Computed values

Rb2MgGeTe4 (space group No. 121) was studied in r2SCAN+rVV10, where its Mg quadrupolar coupling constant CQ (absolute value) equals 3.19 MHz, its highest ν_NQR(Mg) equals 0.957 MHz, its principal EFG component Vzz at the Ge site equals -0.39 ×10²¹ V/m², its ηQ(Ge) equals 0.00, its Ge quadrupolar coupling constant CQ (absolute value) equals 1.86 MHz and its highest ν_NQR(Ge) equals 0.310 MHz.